First-principles data

tricarbonyl(1,3-cyclohexadiene)ruthenium adsorbed on bare Ru(0001) (coverage 0.99 per nm², intact) was studied in r²SCAN+rVV10 (remark: this method missed its lab check; at best metastable, as a reacted form is lower in r2SCAN+rVV10), where its adsorption energy (negative if bound) equals -4.23 eV.

Within HSE06-D3//r²SCAN+rVV10, CF2 on Si(111) terminated by one CH3 group per surface Si atom (non-dissociative adsorption, θ = 0.87 nm⁻²) (remark: not checked against measurements; at best metastable, as a reacted form is lower in r2SCAN+rVV10) is found to have an adsorption energy (negative if bound) of -0.11 eV.